Computed values

Fe2ErB2 (I4/mmm, tetragonal)
functional: DFT-PBEsol
calculated energy band gap: 0.00 eV

V<sub>6</sub>CrRu intermetallic (P4/mmm)
functional: DFT-PBEsol
calculated energy band gap: 0.00 eV

lithium zinc nitride (Li<sub>4</sub>ZnN<sub>2</sub>) (R-3m), (11-20) facet, 7.2 Å slab
functional: GW (G0W0@PBEsol)
calculated energy band gap: 2.70 eV

Fe4ZnGa (C2/m)
functional: hybrid DFT (HSE06)
calculated energy band gap: 0.00 eV

SnAsSe<sub>3</sub> (P6<sub>3</sub>mc), two-dimensional structure, thickness of 2 layers
functional: r2SCAN+D3(BJ)
calculated energy band gap: 0.00 eV

Au<sub>2</sub>ZnAt<sub>4</sub> (101) (I-42m), 11.4 Å slab
functional: DFT-PBEsol
calculated energy band gap: 1.00 eV

Y6As5Bi (C2/m), (010) surface, 12.4 Å film
functional: DFT (r2SCAN)
calculated energy band gap: 0.00 eV

Y<sub>5</sub>SiSe<sub>5</sub> (100) (C2/m), 6.1 Å slab
functional: hybrid DFT (HSE06)
calculated energy band gap: 0.00 eV

francium gold selenide (FrAuSe) (Cmcm), (100) facet, 14.6 Å slab
functional: DFT-PBEsol
calculated energy band gap: 1.50 eV

Au<sub>2</sub>Cu<sub>2</sub>Sn intermetallic (P4/mbm), (100) facet, 10.4 Å slab
functional: hybrid DFT (HSE06)
calculated energy band gap: 0.00 eV

Rb3KC4O4 (Amm2)
functional: HSE12
calculated energy band gap: 3.76 eV

InAl<sub>2</sub>P<sub>2</sub>As (10-10) (P6<sub>3</sub>mc), 10.4 Å slab
functional: DFT (LDA)
calculated energy band gap: 0.87 eV

InAuNiSn intermetallic (C2/m), (010) facet, 8.3 Å slab
functional: hybrid DFT (HSE06)
calculated energy band gap: 0.00 eV

titanium molybdenum germanide (TiMoGe<sub>4</sub>), (110)-cut slab, approximately 8 Å thick, indexed in the unit cell of the ordered structure
functional: DFT-PBEsol
calculated energy band gap: 0.00 eV

Mg<sub>2</sub>IrZn<sub>2</sub> intermetallic (C2/c), (001) facet, 9.9 Å slab
functional: r2SCAN+D3(BJ)
calculated energy band gap: 0.00 eV

ScHfRhCo intermetallic (F-43m), (110) facet, 4.5 Å slab
functional: DFT (r2SCAN)
calculated energy band gap: 0.00 eV

CaIrFeGe2 (I-4m2)
functional: hybrid DFT (HSE06)
calculated energy band gap: 0.00 eV

La<sub>3</sub>Zn<sub>2</sub>Sn<sub>2</sub> intermetallic (Immm), (010) facet, 9.0 Å slab
functional: hybrid DFT (HSE06)
calculated energy band gap: 0.00 eV

Ca2ZnO3 (Cmc21)
functional: hybrid DFT (HSE06)
calculated energy band gap: 4.09 eV

NbRhNi<sub>2</sub> intermetallic (Pmmn), (001) facet, 4.6 Å slab
functional: hybrid DFT (HSE06)
calculated energy band gap: 0.00 eV

MgPSe<sub>3</sub> (R-3), two-dimensional structure, layer number N = 1
functional: HSEsol
calculated energy band gap: 3.01 eV

CrFe<sub>2</sub>Rh<sub>3</sub> intermetallic (Cmmm), (010) facet, 11.2 Å slab
functional: optB88-vdW
remark: doubtful
calculated energy band gap: 0.00 eV

MgSc<sub>5</sub>Ni<sub>4</sub> intermetallic (P4/mmm)
functional: BEEF-vdW
calculated energy band gap: 0.00 eV

HfPd<sub>4</sub>Zn<sub>5</sub> intermetallic (P4/mmm), (110) facet, 8.7 Å slab
functional: hybrid DFT (HSE06)
calculated energy band gap: 0.00 eV